compound  theory  remark  ΔEel for the reaction [eV]  reaction free energy at 200 °C with each gas at 1 bar [eV]  reaction free energy at 300 °C with each gas at 1 bar [eV]  reaction free energy at 400 °C with each gas at 1 bar [eV]
reaction Mo((CH3)3CN)2(N(CH3)2)2(g) + Si2H6(g) → MoSi2(s) + 2 (CH3)3CNH2(g) + 2 CH3NCH2(g) + 2 H2(g)  rev-vdW-DF2  this method missed its lab check, putting depositions too far uphill  -1.03  -3.52  -4.02  -4.53
reaction NiCp2(g) → Ni(s) + 5 C2H2(g)  rev-vdW-DF2  this method missed its lab check, putting depositions too far uphill  9.61  5.98  5.31  4.64